DFT results

an N vacancy near the interface of SiO2 on the polar faces of Al0.25Ga0.75N, 3.9 Å into the Al0.25Ga0.75N from interface 1, the metal face, (0001), of Al0.25Ga0.75N against SiO2, at a site bonded to 2 Al + 2 Ga by HISS (remark: one site in one model; includes a wider rearrangement of the stack; the same calculation in HSE06 missed its lab check) → effective electron correlation energy, U_eff, of the defect in charge state +1 2.81 eV, effective electron correlation energy, U_eff, of the defect in charge state 0 0.05 eV
near-interfacial N_i defect in a SiO2/Si3N4 stack, z = 1.7 Å into a-SiO2 (z = 0 at interface 1), nearest bonded atoms 3 Si at q = +1 and 2 Si at q = -3 by r2SCAN (remark: one site in one model; includes a wider rearrangement of the stack; the defect moves or rebonds away from this site; not converged with the cell's size; its depth differs with its charge; the same calculation in HSE06 missed its lab check) → effective electron correlation energy, U_eff, of the defect in charge state -1 1.39 eV, effective electron correlation energy, U_eff, of the defect in charge state -2 -1.21 eV
O vacancy in the near-interface region of SiO2 on strained Si0.75Ge0.25(001) (matched to Si), interface 1, depth 0.4 Å into a-SiO2, 2 silicon neighbors by TASK (remark: one site in one model; the same calculation in HSE06 missed its lab check) → effective electron correlation energy, U_eff, of the defect in charge state +1 -3.10 eV
near-interface As vacancy at Al2O3 on As-terminated In0.5Ga0.5As(001), d = 3.8 Å from interface 1 on the In0.5Ga0.5As side, upper In0.5Ga0.5As (001) face with As termination contacting Al2O3, 2×Ga + 2×In coordination by HSE06 (remark: one site in one model; includes a wider rearrangement of the stack; not converged with the cell's size; this method missed its lab check) → effective electron correlation energy, U_eff, of the defect in charge state 0 -0.22 eV, effective electron correlation energy, U_eff, of the defect in charge state -1 0.41 eV
interstitial O near the a-HfO2/a-InGaZn4O7 interface, interface 2, 1.6 Å deep in a-HfO2, charge +2 bonded to 1 O, charge -2 bonded to 1 Hf + 1 In + 2 Zn by r2SCAN (remark: one site in one model; the defect moves or rebonds away from this site; its depth differs with its charge; the same calculation in HSE06 missed its lab check) → effective electron correlation energy, U_eff, of the defect in charge state 0 0.30 eV, effective electron correlation energy, U_eff, of the defect in charge state -1 -0.68 eV
Si vacancy near the interface of a HfO2/SiO2 stack on Si(001), Si side of interface 1 (upper Si(001) face adjoining SiO2), depth 3.0 Å, site with 4 Si neighbors by HSE06 (remark: one site in one model; a nearby site is lower; a lower state of another sort isn't counted; not converged with the cell's size; this method missed its lab check) → effective electron correlation energy, U_eff, of the defect in charge state 0 0.52 eV, effective electron correlation energy, U_eff, of the defect in charge state -1 0.33 eV
interstitial O near the interface of amorphous HfO2 on amorphous InGaZnO4, 1.1 Å into the amorphous HfO2 from interface 2, bonded to 1 Hf + 1 O + 1 Zn at charge +2, bonded to 3 Hf at charge -2 by HSE06 (remark: one site in one model; its depth differs with its charge; this method missed its lab check) → effective electron correlation energy, U_eff, of the defect in charge state +1 -0.81 eV, effective electron correlation energy, U_eff, of the defect in charge state 0 2.14 eV
oxygen vacancy near the Al2O3/Ge(001) interface, amorphous Al2O3 side, 6.0 Å from Ge/Al2O3 interface 1 at the upper Ge(001) face, site coordinated to 3 Al by HSE06 (remark: one site in one model; includes a wider rearrangement of the stack; not converged with the cell's size; a lower structure may be missing; this method missed its lab check) → effective electron correlation energy, U_eff, of the defect in charge state +1 -2.27 eV